Simulation summary

Q: What does optB86b-vdW give for β-SnSe [Cmcm, #63]?
A: The computed band gap is 0.20 eV.
Experimentally, SnSe (Pnma) has a band gap of 0.9 eV (approximate).